ScHfCu2 (space group P4/mmm), +0.5% axial strain in the [100] direction / DFT-PBEsol / lattice constant c: 6.453 Å / density: 8.822 g/cm³ / mean distance to the nearest neighbour: 2.760 Å / shortest distance from Cu to its first shell of neighbours: 2.742 Å / longest distance from Cu to its first shell of neighbours: 3.349 Å / mean transverse strain: -0.220 %
Cd2SnGeO6 (space group R3) / DFT-PBEsol (remark: doubtful) / lattice constant c: 13.45 Å
MgCdZnO3 (space group P-3m1), (11-20) plane strained biaxially by -1% / DFT-PBEsol / lattice constant c: 15.25 Å / density: 6.562 g/cm³ / mean distance to the nearest neighbour: 2.143 Å / shortest distance from Zn to its first shell of neighbours: 2.112 Å / longest distance from Zn to its first shell of neighbours: 2.176 Å / strain normal to the (11-20) plane: 0.926 %
HfSiC2 (space group P63mc) / DFT-PBEsol (remark: doubtful) / lattice constant c: 10.71 Å
ordered BaZr0.5Ti0.5O3 (space group P4/mmm), (100) plane strained biaxially by +1% / DFT-PBEsol / lattice constant c: 4.147 Å / density: 6.138 g/cm³ / mean distance to the nearest neighbour: 2.181 Å / shortest distance from Ba to its first shell of neighbours: 2.860 Å / longest distance from Ba to its first shell of neighbours: 2.911 Å / strain normal to the (100) plane: -0.629 %
β-quartz SiO2, (10-10) plane strained biaxially by +2% / DFT (r2SCAN) / lattice constant c: 5.655 Å / density: 2.388 g/cm³ / mean distance to the nearest neighbour: 1.616 Å / shortest distance from O to its first shell of neighbours: 1.614 Å / longest distance from O to its first shell of neighbours: 1.622 Å / strain normal to the (10-10) plane: -2.075 % [experiment: unstrained SiO2 (high-quartz, P6222): a = 5.038, c = 5.46 Å; unstrained SiO2 (β-quartz, P6222): density 2.53 g/cm³ (high-temperature phase)]
CaAgAs (space group P63/mmc), +1% axial strain in the [11-20] direction / DFT (r2SCAN) / lattice constant c: 7.783 Å / density: 5.489 g/cm³ / mean distance to the nearest neighbour: 2.788 Å / shortest distance from As to its first shell of neighbours: 2.579 Å / longest distance from As to its first shell of neighbours: 2.584 Å / mean transverse strain: -0.296 %
VMo2TaC4 (space group R3m), -4.5% biaxial strain in the (10-10) plane / DFT-PBE / lattice constant c: 28.59 Å / density: 10.01 g/cm³ / mean distance to the nearest neighbour: 2.102 Å / shortest distance from C to its first shell of neighbours: 2.039 Å / longest distance from C to its first shell of neighbours: 2.232 Å / strain normal to the (10-10) plane: 4.067 %